Formula & Symmetry & Case & Theory & on-site force constant of Pt along the softest direction [eV/Å²] & Pt self-force constant in the principal direction of intermediate stiffness [eV/Å²] & Largest eigenvalue of the on-site force-constant matrix of Pt [eV/Å²] \\
\hline
β-Si3N4 & P63/m & interstitial Pt, neutral & r2SCAN meta-GGA & 4.9 & 5.9 & 5.9 \\